Relaxed structures from a DFT study of an extra S atom in amorphous Ta4N5

They can include metastable forms, forms that only their symmetry keeps from distorting, and reference structures, such as a clean host or a free molecule. Many lattices were held, and may come from another functional. Learned potentials proposed many of the starting structures, and made any amorphous part.

A cell of the glass with one added S atom (65 N, 1 S and 52 Ta atoms), relaxed in r2SCAN:
118
Lattice="10.8983 -0.045 0.0814 -0.0471 11.2938 0.0448 0.0775 0.0437 11.3738" pbc="T T T"
N 10.519 9.841 0.118
N 7.611 1.324 0.188
N 4.315 7.373 0.238
Ta 6.021 2.816 0.309
Ta 0.955 8.14 0.365
N 7.678 9.652 0.36
N 10.197 6.738 0.633
N 4.661 4.364 0.7
Ta 8.464 5.641 0.677
Ta 3.054 2.93 0.751
N 2.378 9.558 0.795
Ta 6.12 11.149 0.838
Ta 9.088 0.054 0.911
N 4.609 1.409 0.86
Ta 6.463 8.105 1.05
N 9.629 3.895 1.374
Ta 9.22 8.454 1.354
N 4.912 9.552 1.4
N 1.372 4.154 1.503
N 1.918 1.336 1.724
Ta 0.135 2.375 1.701
Ta 3.442 11.128 1.685
Ta 3.567 8.068 2.042
N 7.239 5.087 2.18
N 1.66 7.349 2.183
N 6.413 2.71 2.442
N 9.306 1.458 2.49
N 9.263 10.183 2.537
N 4.054 6.2 2.719
N 6.832 11.135 2.739
Ta 5.266 4.521 2.757
Ta 8.385 3.461 2.936
Ta 2.216 5.338 3.012
N 3.476 3.452 3.058
N 6.334 7.844 3.176
N 9.121 7.791 3.335
Ta 0.198 8.156 3.533
N 3.098 11.261 3.633
Ta 7.645 6.42 3.693
Ta 7.697 9.448 3.666
Ta 6.352 1.374 3.85
Ta 2.574 1.86 3.843
N 0.524 1.892 3.897
Ta 10.095 0.15 3.996
N 0.479 10.046 4.039
N 9.088 4.787 4.157
N 3.426 8.387 4.25
N 0.87 6.155 4.352
N 6.06 5.149 4.618
N 7.894 2.199 4.722
Ta 4.458 6.62 4.747
N 4.662 1.627 4.933
Ta 3.501 10.143 5.118
Ta 4.362 3.758 5.199
S 5.878 10.102 5.181
N 8.744 10.193 5.247
Ta 9.996 5.852 5.594
Ta 1.951 7.62 5.589
N 2.468 2.892 5.7
N 8.102 6.849 5.686
Ta 1.973 4.905 5.785
N 10.597 7.889 5.761
Ta 0.57 2.329 5.994
N 10.335 0.561 6.052
Ta 0.028 9.922 6.213
N 10.895 4.142 6.293
N 2.01 9.513 6.328
N 5.458 7.35 6.426
Ta 6.674 5.635 6.55
Ta 7.622 2.717 6.622
N 5.732 3.429 6.835
Ta 4.884 1.249 6.945
N 6.791 0.825 7.231
Ta 8.902 8.078 7.185
N 4.056 10.685 7.202
Ta 8.55 11.212 7.199
N 8.256 4.538 7.344
N 1.957 6.425 7.3
Ta 5.408 9.039 7.428
N 7.368 9.472 7.591
Ta 3.998 6.395 7.702
N 9.955 6.269 7.819
N 8.92 1.981 7.976
N 0.703 2.344 8.041
N 0.51 10.77 8.126
N 3.772 2.138 8.335
Ta 10.03 3.971 8.315
Ta 2.317 9.712 8.342
N 6.041 5.708 8.521
Ta 0.742 6.713 8.742
Ta 5.344 3.618 8.82
N 3.879 8.31 8.766
N 3.615 4.753 9.018
Ta 2.256 3.211 9.143
Ta 8.079 6.16 9.112
N 0.831 4.725 9.188
Ta 10.368 1.211 9.252
N 8.739 11.018 9.317
Ta 7.176 1.251 9.379
N 8.862 8.062 9.367
Ta 10.292 9.547 9.393
N 1.133 8.54 9.608
Ta 7.209 9.413 9.647
N 2.812 10.869 9.795
N 7.082 3.307 9.93
Ta 5.551 7.205 9.894
N 5.741 10.918 10.024
Ta 4.213 1.106 10.186
N 9.326 4.868 10.211
N 2.189 1.901 10.577
Ta 4.244 9.472 10.696
N 1.769 6.464 10.808
Ta 8.98 2.96 10.921
Ta 3.542 5.549 10.853
N 7.074 6.521 11.049
Ta 1.49 0.128 11.327
Ta 0.357 5.058 11.309
N 10.553 1.38 11.369

A cell of the glass after its guest was taken out (65 N and 52 Ta atoms), relaxed in r2SCAN:
117
Lattice="10.8983 -0.045 0.0814 -0.0471 11.2938 0.0448 0.0775 0.0437 11.3738" pbc="T T T"
Ta 1.427 0.093 0.054
N 7.619 1.276 0.156
N 10.532 9.822 0.152
N 4.328 7.356 0.257
N 7.676 9.647 0.327
Ta 6.037 2.761 0.361
Ta 0.989 8.14 0.47
Ta 6.086 11.15 0.646
N 4.708 4.343 0.673
Ta 8.473 5.662 0.679
N 10.209 6.759 0.675
Ta 3.094 2.922 0.79
Ta 9.097 0.041 0.854
N 4.581 1.358 0.913
N 2.347 9.607 0.924
Ta 6.466 8.071 0.995
N 4.902 9.566 1.239
N 9.675 3.948 1.36
Ta 9.204 8.454 1.401
N 1.393 4.129 1.525
N 1.883 1.284 1.743
Ta 0.066 2.379 1.719
Ta 3.483 11.085 1.887
N 7.221 5.195 2.183
Ta 3.681 8.133 2.156
N 1.718 7.38 2.252
N 9.107 1.482 2.429
N 6.481 2.722 2.458
N 9.112 10.245 2.538
Ta 5.296 4.535 2.749
N 4.051 6.173 2.733
N 6.339 11.027 2.77
Ta 8.399 3.557 2.896
N 3.536 3.449 3.042
Ta 2.213 5.364 3.011
N 6.188 7.919 3.174
N 9.12 7.881 3.375
Ta 7.463 9.634 3.514
Ta 0.19 8.174 3.613
Ta 2.337 1.978 3.676
Ta 7.673 6.531 3.682
N 3.125 0.199 3.801
Ta 6.705 1.345 3.875
N 0.316 1.998 3.868
Ta 9.864 0.275 3.97
N 9.126 4.976 4.083
N 0.289 10.072 4.108
N 3.439 8.301 4.339
N 0.929 6.159 4.419
N 6.095 5.114 4.613
N 8.159 2.506 4.747
Ta 4.467 6.542 4.763
N 5.15 1.656 4.922
N 8.031 10.954 4.917
Ta 3.465 10.1 5.097
Ta 4.38 3.686 5.158
Ta 10.03 5.824 5.59
N 2.488 2.726 5.672
N 8.114 6.865 5.7
Ta 1.98 7.564 5.695
Ta 1.996 4.799 5.78
N 10.594 7.885 5.799
N 10.321 0.438 6.013
Ta 0.553 2.271 5.999
Ta 0.127 9.904 6.222
N 10.897 4.091 6.296
N 5.48 7.334 6.398
N 2.117 9.514 6.449
Ta 6.689 5.619 6.54
Ta 7.675 2.763 6.61
N 4.603 10.584 6.625
Ta 5.001 1.323 6.888
N 5.75 3.44 6.873
Ta 8.536 11.205 7.129
N 6.842 0.889 7.232
Ta 8.913 8.046 7.178
N 1.998 6.272 7.32
N 8.278 4.549 7.375
Ta 5.453 8.945 7.448
N 7.372 9.455 7.444
Ta 4.031 6.328 7.707
N 8.988 1.971 7.915
N 9.999 6.249 7.857
N 0.741 2.301 8.053
N 0.451 10.743 8.204
N 3.79 2.046 8.33
Ta 10.056 3.936 8.339
N 6.048 5.691 8.525
Ta 2.158 9.577 8.505
N 3.879 8.303 8.747
Ta 5.352 3.581 8.847
Ta 0.782 6.61 8.757
N 3.629 4.695 9.055
Ta 8.096 6.128 9.102
Ta 10.364 1.175 9.248
Ta 2.307 3.136 9.163
N 0.853 4.654 9.261
N 8.826 8.047 9.339
N 8.709 11.003 9.277
Ta 7.181 1.216 9.357
Ta 10.208 9.531 9.49
Ta 7.192 9.438 9.62
N 1.038 8.44 9.657
N 2.789 10.827 9.797
N 5.699 10.884 9.833
N 7.082 3.27 9.923
Ta 5.559 7.185 9.9
Ta 4.211 1.039 10.219
N 9.331 4.85 10.214
N 2.232 1.883 10.647
Ta 4.231 9.456 10.653
Ta 8.942 2.947 10.946
Ta 3.553 5.542 10.871
N 1.795 6.454 10.89
N 7.093 6.502 11.012
N 10.565 1.41 11.33
Ta 0.361 5.061 11.347

A cell of the glass after its guest was taken out (65 N and 52 Ta atoms), relaxed in r2SCAN:
117
Lattice="10.8983 -0.045 0.0814 -0.0471 11.2938 0.0448 0.0775 0.0437 11.3738" pbc="T T T"
Ta 1.444 0.086 0.11
N 7.631 1.276 0.175
N 4.32 7.341 0.221
N 10.522 9.841 0.165
Ta 6.047 2.764 0.329
N 7.701 9.576 0.299
Ta 0.979 8.15 0.427
N 10.212 6.787 0.542
Ta 6.142 11.108 0.627
N 4.721 4.385 0.694
Ta 8.501 5.658 0.665
Ta 3.12 2.937 0.812
Ta 9.087 0.016 0.896
N 4.607 1.333 0.875
Ta 6.469 8.043 1.014
N 2.269 9.652 1.092
N 4.888 9.546 1.163
N 9.713 3.94 1.365
Ta 9.217 8.43 1.436
N 1.415 4.131 1.518
Ta 0.105 2.372 1.748
N 1.957 1.266 1.777
Ta 3.575 11.062 1.985
N 1.666 7.179 2.079
Ta 3.588 8.165 2.087
N 7.26 5.227 2.21
N 9.135 1.479 2.446
N 6.461 2.776 2.482
N 8.969 10.2 2.587
Ta 5.338 4.61 2.691
N 4.061 6.226 2.833
N 5.998 11.14 2.811
Ta 8.413 3.566 2.902
Ta 2.271 5.346 3.008
N 3.564 3.507 3.06
N 9.413 7.667 3.304
N 6.142 7.962 3.27
Ta 7.203 9.784 3.455
Ta 7.812 6.594 3.642
Ta 0.423 8.135 3.586
Ta 2.411 1.962 3.72
N 3.194 0.187 3.872
Ta 6.633 1.417 3.921
N 0.367 1.95 3.873
Ta 9.819 0.24 3.987
N 9.121 4.953 4.119
N 2.916 8.299 4.102
N 0.198 10.056 4.088
N 1.003 6.095 4.454
N 5.892 5.251 4.603
Ta 4.65 7.165 4.699
N 8.134 2.547 4.758
N 5.08 1.786 4.931
N 7.89 11.032 4.872
Ta 3.546 9.999 5.107
Ta 4.371 3.775 5.185
Ta 10.055 5.826 5.611
N 2.48 2.725 5.701
N 8.131 6.846 5.673
Ta 1.976 4.787 5.834
Ta 1.959 7.568 5.803
N 10.647 7.861 5.794
N 10.267 0.428 6.013
Ta 0.548 2.244 6
Ta 0.106 9.892 6.207
N 10.899 4.057 6.302
N 2.101 9.55 6.416
Ta 6.68 5.534 6.512
N 5.577 7.189 6.494
Ta 7.695 2.72 6.629
N 4.45 10.692 6.762
Ta 4.968 1.343 6.899
N 5.783 3.474 6.856
Ta 8.911 8.043 7.146
Ta 8.488 11.163 7.126
N 6.817 0.883 7.233
Ta 5.371 8.95 7.317
N 8.311 4.525 7.367
N 2.084 6.183 7.366
N 7.309 9.435 7.41
Ta 4.085 6.293 7.735
N 10.013 6.247 7.847
N 8.99 1.934 7.952
N 0.744 2.268 8.063
N 0.46 10.744 8.228
N 3.806 2.08 8.364
Ta 10.071 3.912 8.351
N 6.104 5.642 8.549
Ta 2.18 9.586 8.469
Ta 0.809 6.652 8.739
N 3.882 8.249 8.707
Ta 5.378 3.587 8.858
N 3.645 4.671 9.07
Ta 8.129 6.107 9.077
Ta 2.289 3.132 9.191
N 0.866 4.649 9.232
Ta 10.367 1.142 9.259
N 8.808 8.043 9.286
N 8.696 10.975 9.265
Ta 7.191 1.193 9.355
Ta 10.204 9.513 9.475
Ta 7.169 9.411 9.603
N 1.044 8.477 9.659
N 2.798 10.798 9.847
N 5.697 10.898 9.834
N 7.111 3.238 9.916
Ta 5.59 7.164 9.889
Ta 4.227 1.029 10.21
N 9.345 4.82 10.207
Ta 4.301 9.416 10.57
N 2.275 1.872 10.682
N 1.802 6.468 10.796
Ta 3.543 5.547 10.856
Ta 8.969 2.926 10.969
N 7.117 6.486 11.01
Ta 0.38 5.071 11.317
N 10.59 1.388 11.351

A cell of the glass with one added S atom (65 N, 1 S and 52 Ta atoms), relaxed in r2SCAN:
118
Lattice="10.8983 -0.045 0.0814 -0.0471 11.2938 0.0448 0.0775 0.0437 11.3738" pbc="T T T"
Ta 1.385 0.037 0.156
N 7.608 1.191 0.188
N 4.38 7.307 0.238
N 10.501 9.799 0.167
N 7.706 9.549 0.296
Ta 6.013 2.698 0.406
Ta 0.983 8.122 0.43
N 10.203 6.759 0.534
Ta 8.465 5.638 0.647
N 4.756 4.32 0.697
Ta 6.104 11.054 0.655
N 4.564 1.276 0.923
Ta 3.109 2.906 0.861
Ta 6.46 8 0.976
Ta 9.027 11.24 0.984
N 4.851 9.508 1.177
N 2.246 9.602 1.163
N 9.685 3.825 1.306
Ta 9.225 8.394 1.459
N 1.346 4.038 1.556
N 1.926 1.19 1.82
Ta 0.032 2.231 1.829
N 1.673 7.1 2.084
Ta 3.612 8.108 2.122
Ta 3.576 11.028 2.088
N 7.239 5.16 2.166
N 9.014 1.443 2.486
N 6.444 2.735 2.477
N 8.813 10.113 2.635
Ta 5.316 4.593 2.76
N 4.026 6.157 2.836
N 5.896 11.097 2.838
Ta 8.37 3.5 2.868
Ta 2.215 5.223 2.973
N 6.099 7.783 3.044
N 3.586 3.45 3.096
N 9.496 7.586 3.304
Ta 7.876 6.52 3.575
Ta 0.482 8.092 3.58
Ta 6.981 9.696 3.561
Ta 2.297 1.975 3.691
Ta 9.787 0.121 3.92
Ta 6.676 1.367 3.945
N 0.249 1.875 3.938
N 3.206 0.216 3.958
N 9.159 4.947 4.037
N 0.237 9.97 4.029
N 2.974 8.268 4.116
N 1.069 5.963 4.486
N 6.038 5.272 4.617
Ta 4.864 7.101 4.656
N 8.099 2.651 4.759
N 7.811 11.075 4.866
N 5.265 1.735 5.085
Ta 3.681 9.946 5.051
Ta 4.436 3.755 5.247
N 5.524 9.075 5.173
N 3.568 5.765 5.533
Ta 10.075 5.772 5.546
N 8.133 6.843 5.639
Ta 2.1 7.415 5.81
N 10.755 7.772 5.788
N 10.184 0.204 5.935
Ta 1.88 4.56 5.908
S 2.587 2.18 6.082
Ta 0.162 2.106 6.166
Ta 0.165 9.799 6.181
N 10.771 4.031 6.289
N 2.159 9.448 6.336
Ta 7.67 2.762 6.61
Ta 6.777 5.558 6.552
N 5.738 3.468 6.947
Ta 8.42 11.065 7.035
Ta 4.93 1.283 7.059
Ta 8.948 7.982 7.129
N 4.304 10.642 7.084
Ta 5.376 8.931 7.25
N 6.878 0.948 7.352
N 2.031 6.037 7.42
N 7.316 9.39 7.387
N 9.322 1.973 7.519
N 8.294 4.514 7.459
Ta 4.085 6.269 7.597
N 10.034 6.233 7.885
N 0.528 10.672 8.122
N 0.742 2.331 8.198
Ta 10.066 3.918 8.387
Ta 2.303 9.56 8.401
N 3.781 2.118 8.492
N 6.061 5.676 8.479
N 3.878 8.149 8.724
Ta 0.84 6.639 8.795
Ta 5.326 3.603 8.918
Ta 8.147 6.12 9.077
N 3.639 4.734 9.169
N 8.683 10.994 9.192
Ta 10.307 1.163 9.284
Ta 2.284 3.169 9.307
N 8.829 8.058 9.268
N 0.809 4.649 9.363
Ta 10.274 9.547 9.406
Ta 7.042 1.084 9.461
N 1.076 8.491 9.648
Ta 7.204 9.376 9.601
Ta 5.576 7.155 9.824
N 7.049 3.167 9.91
N 2.762 10.741 9.905
N 5.635 10.797 9.85
N 9.289 4.779 10.239
Ta 4.162 0.987 10.259
Ta 4.294 9.37 10.594
N 2.241 1.841 10.752
N 1.805 6.443 10.829
Ta 8.884 2.869 10.942
Ta 3.584 5.552 10.962
N 7.107 6.473 10.969
N 10.539 1.365 11.347
Ta 0.34 5.078 11.368

A cell of the glass with one added S atom (65 N, 1 S and 52 Ta atoms), relaxed in r2SCAN:
118
Lattice="11.1636 0.2478 0.2012 0.2435 11.2191 0.0495 0.196 0.0477 11.1104" pbc="T T T"
Ta 7.797 0.623 0.146
N 1.525 8.748 0.142
Ta 1.351 3.449 0.233
N 5.842 4.286 0.231
Ta 11.286 10.602 0.287
N 0.323 1.373 0.442
N 7.826 9.705 0.564
N 3.067 4.678 0.692
N 5.228 6.894 0.657
Ta 3.555 8.388 0.735
N 5.878 1.459 0.87
Ta 4.407 2.958 1.003
N 0.284 5.159 1.032
Ta 7.068 5.731 1.068
N 10.274 8.903 1.088
N 3.668 10.741 1.502
N 8.858 4.776 1.632
Ta 6.382 8.385 1.581
N 2.29 7.013 1.702
Ta 1.978 1.004 1.767
N 8.038 0.751 2.147
N 0.856 10.597 2.053
N 1.511 3.063 2.235
Ta 0.867 8.412 2.154
Ta 10.183 1.069 2.346
Ta 8.952 9.855 2.315
Ta 10.032 6.647 2.378
Ta 1.934 5.213 2.525
N 4.509 8.4 2.622
N 4.122 2.44 2.796
Ta 6.316 1.547 2.911
N 6.654 6.475 2.881
N 7.19 9.254 3.277
N 6.665 3.528 3.389
Ta 3.85 10.166 3.393
Ta 8.589 4.126 3.517
N 9.924 8.333 3.473
N 9.88 2.664 3.649
N 5.097 0.197 3.713
N 3.633 5.577 3.652
Ta 0.736 2.633 3.997
N 10.078 11.004 3.976
Ta 7.877 7.458 4.142
Ta 1.183 10.865 4.118
N 0.918 4.727 4.233
N 2.18 8.911 4.153
Ta 5.753 5.162 4.339
N 9.354 5.858 4.314
Ta 3.604 7.549 4.294
Ta 3.932 1.764 4.697
N 7.328 0.966 4.752
Ta 6.716 10.285 5.003
N 4.994 8.991 5.181
Ta 10.196 9.373 5.172
N 3.014 11.209 5.294
Ta 9.188 1.354 5.362
N 2.226 2.712 5.406
Ta 2.772 4.758 5.474
N 0.324 7.568 5.488
N 11.277 1.322 5.612
Ta 6.481 2.786 5.583
N 4.638 3.802 5.583
N 6.548 6.569 5.623
N 8.264 8.956 5.652
N 8.602 3.29 5.809
Ta 10.964 6.038 5.78
Ta 8.118 5.284 6.117
N 3.619 6.534 6.172
Ta 1.643 8.896 6.426
N 5.008 1.407 6.47
Ta 4.489 10.565 6.639
Ta 1.648 1.133 6.716
N 1.196 5.09 6.867
Ta 5.091 7.787 6.868
N 6.47 10.258 7.223
N 9.467 6.469 7.262
N 10.608 9.598 7.268
N 3.495 8.881 7.399
Ta 8.488 10.001 7.361
N 8.656 0.827 7.482
Ta 4.26 3.271 7.616
N 1.592 10.531 7.673
Ta 6.449 1.07 7.95
Ta 8.732 2.924 7.895
N 7.463 4.687 7.997
N 2.568 2.363 8.129
Ta 2.779 5.913 8.123
N 1.414 7.629 8.059
N 0.232 1.629 8.316
Ta 0.908 3.683 8.333
Ta 10.536 7.815 8.291
Ta 10.819 11.226 8.504
Ta 7.807 6.648 8.585
N 6.137 7.702 8.606
N 4.54 4.909 8.736
N 8.698 8.658 9.02
S 3.959 10.909 9.046
N 5.321 2.294 9.133
N 10.084 4.078 9.09
Ta 2.237 9.166 9.249
Ta 6.646 3.655 9.511
Ta 1.872 1.147 9.729
N 1.651 4.923 9.671
Ta 6.809 9.296 9.808
N 6.894 11.29 9.787
N 3.319 7.284 9.959
N 8.212 2.533 10.137
N 10.827 7.067 10.193
N 9.913 11.36 10.242
Ta 10.264 2.327 10.32
N 8.261 6.021 10.408
Ta 4.515 5.72 10.639
Ta 10.139 5.194 10.913
Ta 4.706 0.292 11.047
Ta 1.548 6.648 10.964
Ta 9.076 7.982 11.037
N 3.199 1.957 11.126
N 5.471 9.451 11.242

A cell of the glass after its guest was taken out (65 N and 52 Ta atoms), relaxed in r2SCAN:
117
Lattice="11.1636 0.2478 0.2012 0.2435 11.2191 0.0495 0.196 0.0477 11.1104" pbc="T T T"
N 1.561 8.741 0.121
Ta 1.354 3.415 0.217
N 5.884 4.224 0.165
N 0.352 1.372 0.429
N 7.842 9.722 0.556
N 3.118 4.629 0.694
N 5.264 6.853 0.66
Ta 3.583 8.358 0.726
N 5.897 1.369 0.843
Ta 4.47 2.857 0.948
Ta 7.075 5.707 1.024
N 0.335 5.153 1.057
N 10.288 8.913 1.085
N 3.679 10.73 1.411
N 8.883 4.789 1.617
Ta 6.412 8.383 1.569
N 2.325 6.992 1.694
Ta 1.973 0.961 1.751
N 0.84 10.579 2.021
N 8.073 0.769 2.1
Ta 0.885 8.405 2.125
N 1.552 3.037 2.228
Ta 10.191 1.061 2.319
Ta 8.958 9.853 2.316
Ta 10.037 6.681 2.359
Ta 1.968 5.193 2.498
N 4.548 8.414 2.616
N 4.18 2.428 2.773
Ta 6.34 1.512 2.884
N 6.705 6.451 2.87
N 7.181 9.259 3.301
Ta 3.834 10.184 3.317
N 6.686 3.485 3.402
Ta 8.595 4.125 3.486
N 9.924 8.335 3.488
N 9.885 2.655 3.647
N 5.106 0.16 3.698
N 3.653 5.607 3.734
Ta 0.75 2.617 3.966
N 2.155 8.902 4.049
N 10.066 10.981 3.953
Ta 1.173 10.809 4.082
N 0.933 4.729 4.221
Ta 7.857 7.475 4.174
Ta 5.77 5.136 4.339
N 9.339 5.858 4.294
Ta 3.615 7.606 4.282
N 7.301 0.924 4.747
Ta 3.941 1.705 4.66
Ta 6.584 10.238 5.067
N 4.922 9.04 5.23
Ta 10.187 9.367 5.21
N 3.045 11.218 5.244
N 0.123 1.023 5.335
Ta 9.155 1.305 5.318
N 2.251 2.742 5.401
Ta 2.757 4.779 5.496
N 0.281 7.533 5.505
Ta 6.459 2.77 5.619
N 4.638 3.854 5.641
N 6.517 6.59 5.622
N 8.232 9.024 5.664
N 8.539 3.237 5.808
Ta 10.94 5.986 5.788
Ta 8.116 5.251 6.098
N 3.312 6.834 6.253
Ta 1.784 8.651 6.393
N 4.921 1.358 6.503
Ta 1.657 1.118 6.579
N 1.184 5.12 6.886
Ta 4.981 7.867 6.929
Ta 4.16 10.445 7.037
N 9.436 6.511 7.253
N 10.616 9.63 7.32
N 6.363 10.233 7.259
N 8.55 0.837 7.406
Ta 8.487 10.059 7.368
N 1.902 10.432 7.509
Ta 4.193 3.21 7.59
Ta 6.35 1.048 7.945
Ta 8.881 2.911 7.881
N 7.551 4.647 8.01
N 10.948 2.071 8.094
N 2.418 2.222 8.138
N 1.453 7.684 8.134
Ta 2.765 5.909 8.162
Ta 0.844 3.637 8.253
Ta 10.548 7.821 8.281
Ta 11.021 11.241 8.479
Ta 7.809 6.612 8.579
N 6.107 7.624 8.601
N 4.538 4.832 8.718
N 8.687 8.637 8.994
N 5.18 2.135 9.24
N 10.083 4.106 9.196
N 3.858 10.79 9.175
Ta 2.373 9.238 9.288
Ta 6.542 3.596 9.384
Ta 2.083 1.009 9.723
N 1.6 4.875 9.68
Ta 6.77 9.228 9.727
N 6.854 11.226 9.74
N 8.181 2.447 9.944
N 3.355 7.254 9.962
N 9.959 11.326 10.142
N 10.84 7.09 10.182
Ta 10.338 2.265 10.26
N 8.307 6.051 10.407
Ta 4.554 5.665 10.631
Ta 4.659 0.224 10.789
Ta 10.194 5.218 10.906
Ta 1.559 6.645 10.951
Ta 9.079 8.001 11.03
Ta 7.99 0.643 11.198
N 3.191 1.913 11.15
N 5.5 9.403 11.203
Ta 11.529 10.657 11.34

A cell of the glass after its guest was taken out (65 N and 52 Ta atoms), relaxed in r2SCAN:
117
Lattice="11.1636 0.2478 0.2012 0.2435 11.2191 0.0495 0.196 0.0477 11.1104" pbc="T T T"
N 1.599 8.834 0.126
Ta 1.417 3.492 0.203
N 5.786 4.22 0.234
N 0.346 1.349 0.378
N 7.856 9.649 0.522
N 5.212 6.827 0.604
Ta 3.595 8.391 0.741
N 5.887 1.309 0.857
N 3.181 4.507 0.937
N 0.27 5.191 0.92
Ta 4.454 2.826 0.993
Ta 6.983 5.691 1.03
N 10.316 8.796 1.009
N 3.669 10.728 1.403
N 2.279 6.938 1.51
N 8.823 4.762 1.647
Ta 6.408 8.341 1.564
Ta 1.955 0.964 1.716
N 0.832 10.574 2.042
N 8.07 0.701 2.126
Ta 0.901 8.391 2.094
N 1.456 3.037 2.211
Ta 10.18 1.018 2.332
Ta 10.017 6.657 2.325
Ta 8.994 9.784 2.277
Ta 1.919 5.228 2.467
N 4.504 8.396 2.599
N 4.131 2.36 2.796
N 6.644 6.494 2.841
Ta 6.345 1.475 2.89
N 7.19 9.263 3.268
Ta 3.81 10.179 3.325
N 6.665 3.48 3.365
Ta 8.576 4.114 3.525
N 9.981 8.322 3.462
N 9.859 2.627 3.639
N 5.111 0.131 3.686
N 3.576 5.636 3.74
Ta 0.72 2.611 3.959
N 10.084 10.966 3.98
Ta 7.843 7.462 4.146
N 2.096 8.895 4.065
Ta 1.182 10.85 4.117
N 0.934 4.738 4.243
Ta 5.724 5.15 4.272
N 9.318 5.865 4.298
Ta 3.589 7.637 4.337
Ta 3.949 1.679 4.682
N 7.309 0.911 4.77
Ta 6.595 10.227 5.033
N 4.896 9.083 5.199
Ta 10.193 9.358 5.199
N 3.049 11.23 5.248
Ta 9.182 1.337 5.315
N 2.262 2.735 5.33
Ta 2.749 4.756 5.488
N 11.277 1.304 5.642
Ta 6.457 2.778 5.55
N 4.649 3.893 5.625
N 6.436 6.609 5.569
N 8.247 8.999 5.651
N 8.579 3.289 5.806
Ta 10.933 5.911 5.831
N 11.383 7.73 5.861
Ta 8.026 5.297 6.084
N 3.276 6.87 6.247
Ta 1.774 8.622 6.446
N 4.968 1.417 6.493
Ta 1.717 1.209 6.656
Ta 5.014 7.893 6.913
N 1.214 5.118 6.957
Ta 4.156 10.482 7.011
N 9.391 6.419 7.239
N 6.365 10.267 7.213
N 10.617 9.646 7.277
Ta 8.474 10.04 7.361
N 8.637 0.836 7.455
N 1.887 10.439 7.457
Ta 4.33 3.336 7.625
Ta 6.381 1.073 7.932
Ta 8.708 2.899 7.867
N 7.436 4.642 7.967
N 2.648 2.391 8.104
Ta 10.531 7.78 8.147
Ta 2.866 6.04 8.151
N 0.386 1.615 8.324
N 1.435 7.691 8.284
Ta 0.986 3.693 8.473
Ta 10.969 11.214 8.464
Ta 7.764 6.608 8.555
N 6.135 7.693 8.578
N 4.664 4.925 8.784
N 8.727 8.587 8.941
N 10.121 4.015 8.994
N 5.291 2.218 9.198
N 3.847 10.891 9.159
Ta 2.361 9.357 9.277
Ta 6.618 3.63 9.502
Ta 1.992 1.11 9.671
N 6.895 11.233 9.739
N 2.033 4.956 9.759
Ta 6.833 9.237 9.767
N 10.699 6.867 10.008
N 3.338 7.327 9.967
N 8.236 2.551 10.141
N 9.935 11.33 10.135
Ta 10.292 2.27 10.267
N 8.191 5.931 10.381
Ta 4.36 5.633 10.684
Ta 1.375 6.83 10.717
Ta 4.663 0.188 10.781
Ta 10.027 5.059 10.94
Ta 9.053 7.886 10.995
N 3.222 1.904 11.108
Ta 8.009 0.609 11.234
N 5.484 9.398 11.169
Ta 11.497 10.656 11.346

A cell of the glass with one added S atom (65 N, 1 S and 52 Ta atoms), relaxed in r2SCAN:
118
Lattice="11.1636 0.2478 0.2012 0.2435 11.2191 0.0495 0.196 0.0477 11.1104" pbc="T T T"
Ta 1.417 3.389 0.248
N 1.547 8.797 0.166
Ta 11.294 10.651 0.26
N 0.285 1.404 0.429
N 5.9 4.096 0.404
N 7.82 9.804 0.567
N 3.121 4.608 0.677
N 5.334 6.911 0.786
Ta 3.539 8.402 0.809
N 5.745 1.297 0.941
Ta 7.004 5.717 0.91
Ta 4.424 2.948 1.056
N 0.374 5.114 1.069
N 10.281 9.053 1.057
N 9.01 4.711 1.421
Ta 6.358 8.536 1.523
N 3.617 10.717 1.45
Ta 1.879 0.889 1.706
N 2.305 7.013 1.737
N 8.156 7.384 1.736
N 8.065 0.759 2.148
N 0.782 10.567 2.067
Ta 0.819 8.39 2.159
N 1.616 2.974 2.262
Ta 8.921 9.884 2.333
Ta 10.16 1.072 2.389
Ta 10.089 6.496 2.367
Ta 1.924 5.2 2.514
N 4.563 8.461 2.678
Ta 6.329 1.372 2.906
N 4.435 2.836 2.986
N 6.848 5.731 3.028
Ta 8.578 4.14 3.216
N 7.122 9.259 3.308
N 9.904 8.276 3.438
Ta 3.739 10.215 3.389
N 6.919 3.141 3.509
N 9.862 2.698 3.704
N 3.579 5.596 3.729
N 5.014 0.166 3.779
Ta 7.887 7.378 3.897
Ta 0.739 2.579 3.976
Ta 5.47 4.572 3.966
N 10.008 10.963 3.986
N 2.162 8.864 4.147
Ta 1.107 10.793 4.147
N 0.945 4.692 4.244
N 9.376 5.71 4.272
Ta 3.664 7.596 4.378
Ta 3.96 1.736 4.744
N 7.26 0.792 4.905
Ta 6.55 10.159 5.097
Ta 10.158 9.303 5.176
N 2.997 11.236 5.309
Ta 9.147 1.315 5.361
N 2.213 2.733 5.394
N 4.831 9.078 5.367
Ta 2.737 4.799 5.538
Ta 6.483 2.694 5.639
S 6.262 6.539 5.618
N 8.201 8.977 5.624
N 11.214 1.267 5.665
N 4.607 3.834 5.699
Ta 10.93 5.949 5.775
N 11.39 7.768 5.809
N 8.53 3.175 5.935
Ta 8.228 5.189 6.122
N 3.234 6.868 6.3
Ta 1.722 8.736 6.399
Ta 1.649 1.168 6.614
N 4.914 1.394 6.553
N 1.156 5.083 6.918
Ta 4.124 10.525 7.123
Ta 4.791 7.992 7.186
N 9.417 6.444 7.289
N 10.578 9.655 7.268
N 6.339 10.267 7.295
Ta 8.431 9.999 7.36
N 8.648 0.784 7.493
Ta 4.24 3.309 7.629
N 1.819 10.484 7.585
Ta 6.309 1.072 8.023
Ta 8.7 2.924 7.981
N 2.555 2.297 8.11
N 7.49 4.658 8.053
N 1.448 7.739 8.142
Ta 2.765 5.982 8.221
Ta 10.548 7.827 8.222
N 0.265 1.605 8.349
Ta 0.941 3.66 8.348
Ta 10.886 11.205 8.511
Ta 7.759 6.568 8.616
N 6.104 7.66 8.706
N 4.52 4.896 8.78
N 8.704 8.621 8.957
N 10.094 4.015 9.09
N 3.752 10.895 9.242
N 5.162 2.155 9.275
Ta 2.324 9.264 9.318
Ta 6.414 3.704 9.469
Ta 1.916 1.06 9.652
N 1.464 4.95 9.753
Ta 6.852 9.256 9.807
N 6.813 11.262 9.824
N 8.106 2.467 10.037
N 3.352 7.288 10.048
N 10.885 7.221 10.152
N 9.885 11.366 10.202
Ta 10.23 2.295 10.336
N 8.437 6.081 10.414
Ta 4.645 5.701 10.651
Ta 4.644 0.218 10.796
Ta 10.367 5.268 10.784
Ta 1.555 6.688 11
Ta 9.164 8.05 11.025
N 5.387 9.43 11.125
Ta 7.941 0.723 11.235
N 3.175 1.867 11.157
